We ran r²SCAN ΔSCF on r²SCAN+rVV10 geometries on the clean bixbyite Y2O3(111) surface (remark: its lab check passed, but had no case like this) and found that its core-level O 1s binding energy (interior line, about 4 Å deep, from the vacuum level, calibrated to one measured line) is 533.81 eV.

We ran HSE06 ΔSCF on r²SCAN+rVV10 geometries on an O atom (bonded to C and Hf, and to Si of the surface; O-C 1.43 Å, O-Hf 2.09 Å, O-surface Si 1.85 Å) of intact adsorbed Hf(OMe)4 on dried a-SiO2 slab with a free OH coverage of 1.4 nm⁻² and strained Si exposed at the surface (areal coverage of 0.69 per square nanometer) (remark: its lab check passed, but had no case like this; one small patch, and a learned potential made the glass; the surface is metastable, as it has a lower form; at best metastable, as a reacted form is lower) and found that its core-level O 1s binding energy (from the vacuum level of the adsorbate-free surface, calibrated to one measured line) is 538.90 eV and its core-level O 1s binding-energy shift (relative to the substrate's own line) is 0.74 eV.

When an O atom (in CH3OS; bonded to S, and to Mo of the surface) of reacted MeSO3H (split into CH3OS (on Mo), O (on Mo) and OH (on Mo)) on bare Mo(110) (coverage 0.89 per nm²) is calculated with r²SCAN ΔSCF on r²SCAN+rVV10 geometries (remark: its lab check passed, but had no case like this; other products may be lower), the core-level O 1s binding energy (from the Fermi level, calibrated to one measured line) is 530.61 eV.

We ran r²SCAN ΔSCF on r²SCAN+rVV10 geometries on a surface O atom (bonded to 3 Hf, and to Zr of the adsorbate; 1.3 Å below the adsorbate-free surface's top heavy atom) beside reacted Zr(NMe2)4 (split into C6H18N3Zr (on Hf and O) and C2H7N (with H from the slab, with no bond to the surface)) on hydroxylated monoclinic HfO2(-111) surface (2.3 terminal OH/nm², 2.3 bridging OH/nm²) (areal coverage of 0.76 per square nanometer) (remark: its lab check passed, but had no case like this; other products may be lower) and found that its core-level O 1s binding energy (from the vacuum level of the adsorbate-free surface, calibrated to one measured line) is 535.08 eV, its core-level O 1s binding-energy shift (relative to the substrate's own line) is -0.12 eV, its initial-state part of the O 1s shift (relative to the substrate's own line) is -0.07 eV and its final-state (screening) part of the O 1s shift (relative to the substrate's own line) is -0.05 eV.

When a surface O atom (bonded to H and 3 Zn; level with the surface's top heavy atom; one of 6 alike) of ZnO(0001) (wurtzite, hydroxylated, 5.6 bridging OH/nm²) is calculated with r²SCAN ΔSCF on r²SCAN+rVV10 geometries (remark: the slab has an unscreened polarization field), the core-level O 1s binding energy (from the vacuum level, calibrated to one measured line) is 534.63 eV and the final-state (screening) part of the O 1s shift (relative to the substrate's own line) is 1.01 eV.

When an O atom (in C5H8O2; bonded to H and C; accepting an H bond from O, donating an H bond to O) of reacted acetylacetone (enol) (inserted into a surface Si-Si bond) on Si(100)(2×1) with 0.5 ML OH and 0.5 ML H paired on each dimer, with OH confined to one side of the row (areal coverage of 0.85 per square nanometer) is calculated with PBEsol ΔSCF on r²SCAN+rVV10 geometries (remark: other products may be lower), the core-level O 1s binding energy (from the vacuum level of the adsorbate-free surface, calibrated to one measured line) is 537.62 eV.

When a surface O atom (bonded to H and Ga, and to Ga of the adsorbate; donating an H bond to O; level with the adsorbate-free surface's top heavy atom) beside intact adsorbed GaMe3 on a-InGaZnO4 (6.9 OH/nm²) (areal coverage of 0.86 per square nanometer) is calculated with PBEsol ΔSCF on r²SCAN+rVV10 geometries (remark: its lab check passed, but had no case like this; one small patch, and a learned potential made the glass; the surface is metastable, as it has a lower form; at best metastable, as a reacted form is lower), the core-level O 1s binding energy (from the vacuum level of the adsorbate-free surface, calibrated to one measured line) is 536.75 eV and the core-level O 1s binding-energy shift (relative to the substrate's own line) is 2.11 eV.

When a surface O atom (bonded to 3 In; 0.5 Å below the surface's top heavy atom; one of 6 alike) of clean bixbyite In2O3(111) surface is calculated with PBEsol ΔSCF on r²SCAN+rVV10 geometries, the core-level O 1s binding energy (from the vacuum level, calibrated to one measured line) is 535.14 eV and the core-level O 1s binding-energy shift (relative to the substrate's own line) is 0.03 eV.

We ran r²SCAN ΔSCF on r²SCAN+rVV10 geometries on an O atom (in CO; bonded to C) of the adsorbed product of the step Ru(dmbd)(CO)3 → Ru(dmbd)(CO)2* + CO* (dmbd = 2,3-dimethylbutadiene) on clean Ru(0001) surface (areal coverage of 0.99 per square nanometer) (remark: its lab check passed, but had no case like this; the product may have lower forms) and found that its core-level O 1s binding energy (from the Fermi level, calibrated to one measured line) is 530.29 eV.

We ran r²SCAN ΔSCF on r²SCAN+rVV10 geometries on an O atom (in C4CrO4; bonded to C; O-C 1.17 Å) of reacted Cr(CO)6 (split into C4CrO4 (on Ir) and 2 × CO (on Ir)) on bare Ir(111) (coverage 0.98 per nm²) (remark: its lab check passed, but had no case like this; other products may be lower) and found that its core-level O 1s binding energy (from the Fermi level, calibrated to one measured line) is 530.76 eV.

We ran LAK ΔSCF on r²SCAN geometries on an O atom (bonded to 1 Nb at 1.94 Å and 2 Hf at 2.05 to 2.24 Å; bonded to the added Nb; 4.3 Å into the monoclinic HfO2(010) from the electrode's outer plane) at Nb on Hf's site (2.9 Å into the monoclinic HfO2(010) from the electrode's outer plane) in a stack of monoclinic HfO2(010) between TiN(001) electrodes with 3.7 more O per nm² (remark: atoms' shifts narrowly missed their lab check; one small model of the interface; the oxide's binding energies are probably too high) and found that its core-level O 1s binding energy (from the Fermi level, calibrated to one measured line) is 530.53 eV.

When an O atom (bonded to 3 Hf at 2.04 to 2.08 Å; 3.8 Å into the monoclinic HfO2(010) from the electrode's outer plane) in a stack of monoclinic HfO2(010) between Pt(111) electrodes is calculated with LAK ΔSCF on r²SCAN geometries (remark: atoms' shifts narrowly missed their lab check; one small model of the interface; the oxide's binding energies are probably too high), the core-level O 1s binding energy (from the Fermi level, calibrated to one measured line) is 529.87 eV.